DFT results

Calculations on N1 Se2 U2 (space group Pnma, #62) with r2SCAN+rVV10 yield a theoretical density of 9.43 g/cm3, an E_compound − E_competing phases of 31 meV atom⁻¹, an E_coh of 6.14 eV/atom and a N(EF) of 0.21 per eV per atom.